Zr at the Σ17 (530)[001] symmetric tilt grain boundary in bcc Mo, most stable site, one solute atom per 0.87 nm² | r2SCAN | closest Zr-Mo separation at the solute atom: 2.75 Å | Bader partial charge of the Zr impurity atom: 1.28 e | Voronoi cell volume of the Zr solute: 18.8 Å³